DFT results

Calculations on substitutional nitrogen paired with substitutional bismuth in Ge (at the measured lattice, charge 0, atom: Bi with 3 Ge at 2.69 to 2.70 Å and 1 N at 3.00 Å, part of the defect) with r2SCAN ΔSCF (remark: such values missed their lab check, which had only other elements; one k-point can split like atoms by about 0.3 eV; the frozen core may make Bi's shifts too large) yield a Bi 4f XPS chemical shift vs. Bi on the Ge site (q = +1) of -0.81 eV, an initial-state contribution to the Bi 4f core-level shift relative to substitutional Bi on the Ge site in charge state +1 of -0.82 eV and a final-state component of the Bi 4f CLS (vs. Bi_Ge with q = +1) of 0.01 eV. With r2SCAN meta-GGA, we obtain for Al on Zr's site in HfZrO4 (Pc) (net spin 1 μB at charge 0 and 0 μB at charge -1) (remark: the same atoms are lower as another defect; such values missed their lab check) an effective harmonic phonon energy of the q = 0 potential energy curve in the 0/-1 configuration coordinate diagram of 28 meV, an E_rel (q = -1, from the q = 0 geometry) of 1.32 eV, a Huang–Rhys S of the final charge state -1 after a vertical transition at the geometry of charge state 0 of 32, an effective harmonic phonon energy of the q = -1 potential energy curve in the 0/-1 configuration coordinate diagram of 36 meV and an emission linewidth at 0 K for electron capture by the 0 charge state of 0.58 eV. With rev-vdW-DF2, we obtain for the band of the Si-H stretch of SiH bonded to three Si (one mode per cell) at the reacting site before the step Si-H* + SiPh(OMe)3 → Si-SiPh(OMe)2* + MeOH on Si(100)-(2×1):H with one H bonded to each Si of every dimer (1.2 nm² surface cell) (remark: not checked against measurements) an IR intensity per cell with the field normal to the surface of 17 km/mol. Calculations on the etch reaction MnCl2(s) + 2 CH3CN(g) → MnCl2(CH3CN)2(g) of MnCl2 bulk phase (R-3m) with ωB97M-V//r2SCAN+rVV10 (remark: only r2SCAN+rVV10 has a lab check's verdict) yield an overall ΔE per removed atom of 0.92 eV. Calculations on a perovskite CaTiO3/CaHfO3 (111) superlattice (2 and 2 cation planes in turn, stress-free, space group Pc, pseudocubic axes a ≤ b ≤ c, single domain at 0 K and fixed strain) with DFT (PBEsol) (remark: the same calculation in r2SCAN+rVV10 missed its lab check; r2SCAN+rVV10 overestimates undoped CaTiO3's permittivity) yield a smallest principal component of the static permittivity tensor of 59.7, an intermediate principal component of the diagonalized static dielectric tensor of 79.2 and a largest principal component of the total (electronic + ionic) static dielectric tensor of 89.2. With optB88-vdW on rev-vdW-DF2 geometries, we obtain for an ordered monolayer of the amine C4H11N (R-NH2 → RNH2*, R = butyl) on clean hexagonal La2O3(0001) (remark: this kind of calculation missed its lab check) a packing density with the lowest energy per molecule among 2.99, 3.74 and 4.99 of 2.99 molecules/nm². Calculations on phosphorus in an interstitial position in Al2SbAs (P-4m2) (chemically ordered alloy) with HSE06 hybrid DFT (remark: a lower state may be missing; spin-orbit coupling matters here, and is left out; this method missed its lab check) yield a charge-state transition level (+1/0) referenced to the VBM of 0.45 eV, a charge-state transition level (+1/0) under the CBM of 0.89 eV, a charge-state transition level (0/-1) referenced to the VBM of 0.74 eV and a charge-state transition level (0/-1) under the CBM of 0.60 eV. Calculations on an O atom (bonded to 1 Ga and 2 Zn at 1.80 to 1.95 Å) in amorphous ternary oxide containing gallium and zinc in a mole ratio of 1 to 2 (defect-free quenched configuration #6) with r2SCAN meta-GGA (remark: such values missed their lab check; a learned potential made the glass) yield a ¹⁷O NMR quadrupolar coupling parameter C_Q of 4.06 MHz and an EFG asymmetry parameter η of 0.64. With RPBE//r2SCAN+rVV10, we obtain for the removal of one surface atom as SiS(g) on initially bare NiSi(010), in the setting Pnma, whose b is the shortest axis, after adsorbing 0.9 S per nm² (1.13 nm² cell) (remark: not checked against measurements; a rebuilt layer, which a real surface needn't reach; an upper bound; the starting surface has a lower form) an E_removal (easiest site found, any ligands from the surface) of 3.36 eV. With ωB97X-D3(BJ), we obtain for the reactant complex of the gas-phase insertion RuF5 + SiF2 → Ru(SiF3)F4 (quartet) an interatomic distance R(Ru-F) for the bond cleaved during the reaction of 2.24 Å, a MBO of the Ru–F bond that breaks in the reaction of 0.18, a Ru–Si separation for the bond created by the reaction of 3.48 Å, a MBO of the Ru–Si bond that forms in the reaction of 0.02, a Si–F separation for the bond created by the reaction of 1.64 Å and a MBO of the Si–F bond that forms in the reaction of 0.92. Calculations on a single zinc adatom on the clean (001) face of tetragonal W2N isostructural with β-Mo2N with transition-state theory on RPBE with rev-vdW-DF2's prefactor (remark: the same calculation in r2SCAN+rVV10 missed its lab check on barriers; the surface is metastable, as it has a lower form) yield a hop frequency per pathway in the second easiest direction at 25 °C of 360 s⁻¹, a hop frequency per pathway in the second easiest direction at 100 °C of 55000 s⁻¹, a hop frequency per pathway in the second easiest direction at 250 °C of 1.7e+07 s⁻¹ and a hop frequency per pathway in the second easiest direction at 400 °C of 3.9e+08 s⁻¹. Calculations on Si substituting for W adjacent to V_Se in free-standing monolayer 2H-WSe2 with HSE06 hybrid DFT (remark: such values missed their lab check) yield a charge-state transition level (-1/-2) referenced to the VBM of 2.50 eV, a charge-state transition level (-1/-2) under the CBM of -0.42 eV and a (-1/-2) charge transition level relative to the vacuum level of -2.97 eV. With HSE06 on r2SCAN geometries, we obtain for an O atom (bonded to 3 In and 1 Zn at 2.09 to 2.22 Å) in amorphous ternary oxide containing indium and zinc in a mole ratio of 1 to 1 (defect-free quenched configuration #6) (remark: such values missed their lab check; a learned potential made the glass) a ¹⁷O NMR quadrupolar coupling parameter C_Q of -3.30 MHz. Calculations on a nitrogen-on-arsenic substitution paired with a gallium-on-arsenic antisite in GaAs (charge -1, spin 1/2, about C1 symmetry, nucleus: Ga with 4 Ga at 2.38 to 2.50 Å, part of the defect and with the most spin) with DD-PBE0 on HSE06 geometries yield a N↑ − N↓ in the atom's Voronoi cell of 0.220 electrons. With PBE0-D3(BJ)//ωB97X-D3(BJ), we obtain for gaseous As(NHMe)3 (name: tris(methylamino)arsine) (remark: not checked against measurements) a vertical IP of 7.90 eV and a first adiabatic ionization energy of 7.38 eV. With HISS, we obtain for W on Al's site in α-Al2O3 (R-3c) (net spin 0 μB at charge +3 and 1 μB at charge +2) (remark: a lower state was found) a ΔQ (+3/+2) of 1.23 amu^½ Å and a max. atomic displacement, +3/+2 of 0.11 Å.